Calculated properties

With MACE-MPA-0 (machine-learned potential), we obtain for Al₂ScLaO₆ (space group P3̄m1, #164) a V/N of 12.0 A^3/atom.
Calculations on In₂YbO₄ (space group C2/m, #12) with r2SCAN yield a V/N of 14.5 A^3/atom.
With MACE-MPA-0 (machine-learned potential), we obtain for Zn₂Mg₂SSe₂Te (space group Amm2, #38) a V/N of 26.1 A^3/atom.
With B1WC, we obtain for CuKF₆ (space group R3̄, #148) a V/N of 14.1 A^3/atom.